Computed values

Ge1 Li2 Zn1 (F-43m, #216) | DFT (r2SCAN) | elastic tensor component C11 95.0 GPa | elastic tensor component C12 36.7 GPa | elastic tensor component C44 69.1 GPa
C18H4CuF10N2O4 (P-1) | r2SCAN+rVV10 | elastic tensor component C11 19.6 GPa | elastic tensor component C12 12.9 GPa | elastic tensor component C13 14.4 GPa | elastic tensor component C22 46.3 GPa | elastic tensor component C23 10.9 GPa | elastic tensor component C33 27.4 GPa
Sr3Al2NbO9 (P-3m1) | DFT (r2SCAN) | elastic tensor component C11 326 GPa | elastic tensor component C12 110 GPa | elastic tensor component C13 97.9 GPa | elastic tensor component C33 339 GPa | elastic tensor component C44 102 GPa | elastic tensor component C14 13.3 GPa
C16H18CuN4O12 (P-1, #2) | r2SCAN+rVV10 | elastic tensor component C45 -6.2 GPa | elastic tensor component C46 -0.3 GPa | elastic tensor component C56 -1.2 GPa
In1 Se6 Ti3 (R-3, #148) | r2SCAN+rVV10 | elastic tensor component C15 2.0 GPa
Au3 Cu3 Ga1 (P63/m, #176) | DFT (r2SCAN) | elastic tensor component C11 182 GPa | elastic tensor component C12 142 GPa | elastic tensor component C13 113 GPa | elastic tensor component C33 204 GPa | elastic tensor component C44 20.4 GPa
Mn1 O5 S1 (C2/c, #15) | r2SCAN+U | elastic tensor component C44 46.1 GPa | elastic tensor component C55 108 GPa | elastic tensor component C66 44.5 GPa | elastic tensor component C15 19.7 GPa | elastic tensor component C25 25.4 GPa | elastic tensor component C35 -29.5 GPa
Cu3 La1 O7 Sr2 (Pmmm, #47) | DFT (r2SCAN) | elastic tensor component C11 217 GPa | elastic tensor component C12 115 GPa | elastic tensor component C13 74.4 GPa | elastic tensor component C22 248 GPa | elastic tensor component C23 74.0 GPa | elastic tensor component C33 216 GPa